{"compound": "La3SnO2", "space_group": "I4/mmm, no. 139", "method": "r2SCAN+SOC", "average DOS within approximately ±0.4 eV of the Fermi level [states/eV per atom]": 0.400}
{"compound": "(110)-oriented EuHg surface", "space_group": "Pm-3m, no. 221", "system": "5.4 Å thin film", "method": "PBEsol+SOC", "remark": "doubtful", "average DOS within approximately ±0.2 eV of the Fermi level [states/eV per atom]": 1.796}
{"compound": "(10-10)-oriented 3R-CuGaO2 surface", "system": "5.1 Å thin film", "method": "r2SCAN+D4", "specific surface energy [J m⁻²]": 1.7}
{"compound": "MgBe2S3", "space_group": "Cc", "system": "(010) surface, 16.4 Å film", "method": "DFT-PBEsol", "E_vac − E_CBM [eV]": 3.1}
{"compound": "HfNbCN", "space_group": "P3m1, no. 156", "system": "neutral niobium vacancy defect (VNb) (next to 3 C and 3 N), 32 atoms/cell", "method": "DFT-PBEsol", "average DOS within approximately ±0.4 eV of the Fermi level [states/eV per atom]": 0.325}
{"compound": "Pt3Cu8", "space_group": "C2/m, no. 12", "method": "DFT-PBEsol", "average DOS within approximately ±0.4 eV of the Fermi level [states/eV per atom]": 0.386}
{"compound": "NbWO5", "space_group": "P4/nmm", "method": "WC", "cell volume per atom [Å³/atom]": 14}
{"compound": "(010)-oriented Sc3AsTe surface", "space_group": "P21/m, no. 11", "system": "7.9 Å thin film", "method": "r2SCAN+rVV10", "specific surface energy [J m⁻²]": 1.4}
{"compound": "Au3Ge2", "space_group": "P-1", "method": "DFT-PBEsol", "cell volume per atom [Å³/atom]": 18}
{"compound": "Pd5Au2Zn2", "space_group": "C2/m", "system": "(001) surface, 11.3 Å film", "method": "DFT-r2SCAN", "WF [eV]": 5.0}
{"compound": "ordered Mg0.4Cd0.6S0.8Te0.2", "space_group": "I-4m2, no. 119", "method": "DD-r2SCANH", "calculated largest gap near EF [eV]": 2.352, "calculated gap between the highest occupied and lowest unoccupied levels [eV]": 2.352}
{"compound": "TaWV2S8", "space_group": "Pmm2, no. 25", "system": "aluminum-for-vanadium substitution (Al_V) (site 1 of 2), 1-in-4 replacement", "method": "DFT (LDA)", "remark": "doubtful", "net spin magnetisation per cell [μB]": 0.000}
{"compound": "Mg3ZnC4N8", "space_group": "R-3m", "method": "G0W0+BSE", "RI at 589 nm (incl. excitons)": 1.871}
{"compound": "ordered Sn0.1Ge0.3Si0.6", "space_group": "I-4m2, no. 119", "system": "gallium-for-silicon substitution (GaSi) (next to 2 Ge and 2 Si), 1-in-30 replacement", "method": "DFT-HSE06", "calculated largest gap near EF [eV]": 0.634, "calculated gap between the highest occupied and lowest unoccupied levels [eV]": 0.000}
{"compound": "ZnAs2", "space_group": "P21/c", "system": "(001) surface, 7.8 Å film", "method": "HSE12", "remark": "doubtful: it includes the strain energy of another functional's geometry", "specific surface energy [J m⁻²]": 0.6}
{"compound": "Sc8Ir4ZnIn", "space_group": "C2/m, no. 12", "method": "DFT-r2SCAN", "cell volume per atom [Å³/atom]": 20}
{"compound": "Ti2CuAl", "space_group": "P3m1", "system": "neutral Ti vacancy (site 4 of 4), 32-atom cell, from the pure elements", "method": "r2SCAN+D3(BJ)-ATM", "remark": "doubtful: it includes the strain energy of another functional's geometry", "E_form [eV]": 1.4}
{"compound": "ordered Cd0.25Hg0.75Se", "space_group": "Pmn21, no. 31", "system": "tellurium-for-selenium substitution (TeSe) (site 1 of 3), 1-in-16 replacement", "method": "rSCAN", "calculated gap between the highest occupied and lowest unoccupied levels [eV]": 0.000}
{"compound": "HfTi2C", "space_group": "Cmmm, no. 65", "method": "DFT-PBEsol", "shear sound speed (polycrystalline) [km s⁻¹]": 3.042, "ΘD (elastic) [K]": 407.3}
{"compound": "Y2ScN3", "space_group": "Immm, no. 71", "method": "DFT-HSE06", "formation energy per atom [eV atom⁻¹]": -1.9}
{"compound": "H6CdI2C2N2O2", "space_group": "P-1, no. 2", "system": "neutral interstitial argon atom (Ar_i), 30 atoms/cell", "method": "HSE06+D3", "maximum atomic displacement in the host lattice [Å]": 1.622}
{"compound": "MgGaAlS3Se", "space_group": "Cm", "method": "rSCAN", "E_onset (α = 10 μm⁻¹) [eV]": 3.819, "R(589 nm) [%]": 17.21, "refractive index at a wavelength of 589 nm": 2.418, "k at 589 nm": 0.000, "refractive index at a wavelength of 193 nm": 2.757, "k at 193 nm": 1.613}
{"compound": "ordered Al0.5Ga0.5P0.75Sb0.25", "space_group": "Cm, no. 8", "method": "DFT-r2SCAN", "lattice parameter a [Å]": 6.894, "length of lattice vector b [Å]": 3.980, "lattice constant c [Å]": 13.22, "crystal density [g cm⁻³]": 3.793, "average nearest-neighbor distance ⟨dNN⟩ [Å]": 2.394, "average nearest-neighbor distance around Al (CN = 4) [Å]": 2.402}
{"compound": "TaW3S8", "space_group": "Imm2, no. 44", "method": "HISS", "average DOS within approximately ±0.4 eV of the Fermi level [states/eV per atom]": 0.158}